With HSE06+D3(BJ)-ATM, we obtain for the ordered Ga0.75Al0.25As (11-20) surface (space group R3m, No. 160) (10.0-Å-thick slab) an ionization energy of 5.45 eV. With revPBE+D3(BJ), we obtain for an ultrathin sheet of In6Se3Te2S (space group Cm, No. 8) (1L nanosheet) (remark: doubtful) an ionization energy of 5.69 eV. With LAK, we obtain for a sheet of HfZrS4 an ionization energy of 6.82 eV. Calculations on the (001) surface of GeSiO4 (space group P21/c) (9.4 Å film) with HSE06 yield an ionization energy of 8.49 eV. Calculations on the (10-10) surface of wurtzite GaP (space group P63mc) (13.3 Å film) with PBE+D3(BJ) yield an ionization energy of 5.17 eV. In the lab, GaP (F-43m) shows an ionisation energy of 6 eV (approximate). Calculations on the (110) surface of chalcopyrite BeSnAs2 (space group I-42d) (4.0 Å film) with r²SCAN+rVV10 yield an ionization energy of 5.38 eV. With LDA, we obtain for the Bi2O2Se (1 0 0) surface (space group I4/mmm, No. 139) (7.7-Å-thick slab) an ionization energy of 5.05 eV. In experiments on Bi2O2Se (I4/mmm), the ionisation energy is 5.1 eV (n-type, valence band level). With HSE06+D3(BJ), we obtain for the ordered GaAs0.25Sb0.75 (0 1 0) surface (space group Cm, No. 8) (4.3-Å-thick slab) an ionization energy of 5.33 eV. With r²SCAN+D4, we obtain for an ultrathin sheet of Sb2SeTe2 (space group R3m, No. 160) (2-layer-thick film) (remark: doubtful) an ionization energy of 4.59 eV. With PBEsol, we obtain for the K2PtH4 (1 0 0) surface (space group I4/mmm, No. 139) (14.2-Å-thick slab) an ionization energy of 4.97 eV. Calculations on the ordered CaCl1.5Br0.5 (11-20) surface (space group P-6m2, No. 187) (4.7-Å-thick slab) with PBE0@PBE yield an ionization energy of 8.07 eV. With RPBE, we obtain for the alpha-PbF2 (0 0 1) surface (space group Pnma, No. 62) (15.7-Å-thick slab) an ionization energy of 6.32 eV. With PBE0@PBE, we obtain for an ultrathin sheet of Hf3Se5S (space group P31m, No. 157) (1L nanosheet) an ionization energy of 6.47 eV. Calculations on an ultrathin sheet of ordered Sn0.5Ge0.5Se2 (space group P2/m, No. 10) (1L nanosheet) with r²SCAN+D3(BJ) yield an ionization energy of 6.08 eV. Calculations on the (001) surface of HfZrO4 (space group P21/c) (5.3 Å film) with PBE yield an ionization energy of 6.70 eV. With PBE, we obtain for the corundum-type In2O3 (0001) surface (9.8-Å-thick slab) an ionization energy of 6.42 eV. Experiment gives In2O3 (Ia-3) an ionisation energy of 8.15 eV. Calculations on an ultrathin sheet of Bi2Te3 (space group R-3m, No. 166) (3-layer-thick film) with r²SCAN+D3(BJ) yield an ionization energy of 4.99 eV. In experiments on Bi2Te3 (R-3m), the ionisation energy is 5.3 eV (photoemission threshold). Calculations on the GaInAsBi (11-20) surface (space group R3m, No. 160) (4.5-Å-thick slab) with PBEsol yield an ionization energy of 4.64 eV. Calculations on an ultrathin sheet of TlIn2I3 with r2SCAN yield an ionization energy of 5.10 eV. Calculations on the HgZn5Te6 (0 1 0) surface (space group Cm, No. 8) (13.0-Å-thick slab) with r2SCAN yield an ionization energy of 5.33 eV. Calculations on Hg(Ga) in a sheet of GaAlO3 (1-in-7 replacement) with r²SCAN+rVV10 (remark: doubtful) yield an ionization energy of 8.58 eV. Calculations on the Ga3PAs2 (0 1 0) surface (space group Imm2, No. 44) (11.8-Å-thick slab) with PBE+D3 yield an ionization energy of 4.99 eV. With PBEsol, we obtain for the (100) surface of AlPS4 (space group I-4) (11.1 Å film) an ionization energy of 6.46 eV. Calculations on an ultrathin sheet of ReAg2Cl6 (space group R-3, No. 148) (2-layer-thick film) with rev-vdW-DF2 yield an ionization energy of 6.34 eV.